Calculated properties

Within r²SCAN+rVV10, a B atom (in BCl2; bonded to 2 Cl, and to 2 Si of the surface) of reacted BCl3 (split into BCl2 (on Ni and Si) and Cl (on Si)) on bare NiSi (010) substrate (Pnma axes, b < a, c) (adsorbate coverage of 0.89 per nm²) (remark: the thin slab distorts; the surface is metastable, as it has a lower form; other products may be lower) is found to have a minimum bond distance r_min(B–Cl) of 1.81 angstrom, a longest B–Cl bond length of 1.90 angstrom, a shortest adsorbate–surface B–Si distance of 2.10 angstrom, a distance from B to the farthest surface Si atom bonded to it of 2.12 angstrom and a height above the topmost non-hydrogen atom of the adsorbate-free surface of 1.5 angstrom. Within r²SCAN+rVV10, a B atom (in BCl2; bonded to 2 Cl, and to O of the surface) of the adsorbed product of the step O-H* + BCl3 → O-BCl2* + HCl on α-Al₂O₃ (0001) (hydroxylated, bridging OH: 15.3 nm⁻²) (adsorbate coverage of 0.73 per nm²) (remark: the product may have lower forms) is found to have a minimum bond distance r_min(B–Cl) of 1.80 angstrom, a longest B–Cl bond length of 1.81 angstrom, a bond length between adsorbate B and surface O of 1.30 angstrom and a height above the topmost non-hydrogen atom of the adsorbate-free surface of 1.6 angstrom. Within r²SCAN+rVV10, a B atom (bonded to 3 Cl, and to N of the surface) of intact adsorbed BCl3 on pristine (0001) facet of β-phase Si₃N₄ (adsorbate coverage of 0.67 per nm²) (remark: the surface is metastable, as it has a lower form; at best metastable, as a reacted form is lower) is found to have a minimum bond distance r_min(B–Cl) of 1.88 angstrom, a longest B–Cl bond length of 1.89 angstrom, a bond length between adsorbate B and surface N of 1.51 angstrom and a height above the topmost non-hydrogen atom of the adsorbate-free surface of 1.4 angstrom. Within r²SCAN+rVV10, a B atom (bonded to 3 Cl, and to N of the surface) of intact adsorbed BCl3 on clean (100)-oriented TiN surface (adsorbate coverage of 0.86 per nm²) is found to have a minimum bond distance r_min(B–Cl) of 1.91 angstrom, a longest B–Cl bond length of 1.99 angstrom, a bond length between adsorbate B and surface N of 1.47 angstrom and a height above the topmost non-hydrogen atom of the adsorbate-free surface of 1.7 angstrom. A B atom (bonded to 3 Cl, and to Si of the surface) of intact adsorbed BCl3 on pristine p(2×2)-reconstructed Si(100) with buckled dimers (adsorbate coverage of 0.85 per nm²) was studied in r²SCAN+rVV10 (remark: at best metastable, as a reacted form is lower), where its minimum bond distance r_min(B–Cl) equals 1.83 angstrom, its longest B–Cl bond length equals 1.90 angstrom, its bond length between adsorbate B and surface Si equals 2.04 angstrom and its height above the topmost non-hydrogen atom of the adsorbate-free surface equals 1.6 angstrom. A B atom (bonded to 3 Cl, and to O of the surface) of intact adsorbed BCl3 on Ir(111) with a quarter monolayer of O adsorbed at fcc hollows in a (2×2) pattern (adsorbate coverage of 0.98 per nm²) was studied in r²SCAN+rVV10 (remark: partly dissociated, with a bond stretched by over 18%; a bond of the surface opens), where its minimum bond distance r_min(B–Cl) equals 1.77 angstrom, its longest B–Cl bond length equals 2.11 angstrom, its bond length between adsorbate B and surface O equals 1.33 angstrom and its height above the topmost non-hydrogen atom of the adsorbate-free surface equals 1.6 angstrom.